methylated amorphous SiO2 with 2.8 × 10¹⁴ Si-CH3/cm² and 1.4 × 10¹⁴ OH/cm² (SiOCH model), inhibitor layer of tris(dimethylamino)(methyl)silane (bound by SiMe(NMe2)3 + H* → SiC5H15N2* + C2H7N), lateral cell area: 1.45 nm²; r2SCAN+rVV10 (remark: this method missed its lab check on layers' densities and losses; another form might fill its gaps; one patch of a glass that a learned potential made; the slab may have a lower form); reaction energy per added molecule (from 0 to 0.7 per nm²) -1.19 eV; reaction energy per added molecule (from 0.7 to 1.4 per nm²) 0.22 eV
amorphous InGaZnO4 of low density (5.53 g/cm³), Zn atom (neighbours O at 1.98, 2.05, 2.08 and 2.09 Å; H at 1.75 Å; nearest metal Ga at 3.03 Å; 1.75 Å from the defect) at interstitial H (charge -1; as H on metal; nearest metals Zn at 1.8 Å, In at 1.9 Å, Ga at 2.6 Å, Zn at 2.7 Å and Ga at 3.4 Å); r²SCAN (remark: such values missed their lab check; a learned potential made the glass; usually not the lowest form at this charge); quadrupole coupling C_Q of ⁶⁷Zn 19.0 MHz; field-gradient asymmetry η 0.40